HT-TbTiGe was studied in DFT-r2SCAN, where its heat of formation equals -0.8 eV per atom.
V5Mo4Ni [P4/mmm] was studied in DFT-r2SCAN, where its heat of formation equals -0.1 eV per atom.
Within DFT-r2SCAN, Tb2Rh3Sn5 [Cmc21] is found to have a heat of formation of -0.8 eV per atom.
Within DFT-r2SCAN, Rh2IrO6 [P42/mnm] is found to have a heat of formation of -1.0 eV per atom.
Within r²SCAN+rVV10, CsSnSeS2 [P-1] is found to have a heat of formation of -0.9 eV per atom.
Within DFT-r2SCAN, Y2CuAu [P21/m] is found to have a heat of formation of -0.6 eV per atom.
PaSbH2 [R-3m] was studied in DFT-r2SCAN, where its heat of formation equals -0.5 eV per atom.
Within r²SCAN+rVV10, CsKAgSb [P21/m] is found to have a heat of formation of -0.5 eV per atom.
Within DFT-r2SCAN, HfZrGe2As2 [P4mm] is found to have a heat of formation of -0.8 eV per atom.
Within DFT-r2SCAN, La2SeF4 [R-3m] is found to have a heat of formation of -4.0 eV per atom.
Sc4Ni2InGe4 [C2/m] was studied in DFT-r2SCAN, where its heat of formation equals -0.8 eV per atom.
Within DFT-r2SCAN, Mn2Te3 [P21/m] is found to have a heat of formation of -0.4 eV per atom.
AgGaO2 [R3m] was studied in DFT-r2SCAN, where its heat of formation equals -1.3 eV per atom.
BaZnS2 [Pnma] was studied in r²SCAN+rVV10, where its heat of formation equals -1.7 eV per atom.
Au4Zn4Sn [I4/m] was studied in DFT-r2SCAN, where its heat of formation equals -0.1 eV per atom.
Within r²SCAN+rVV10, KLiICl [P3m1] is found to have a heat of formation of -1.8 eV per atom.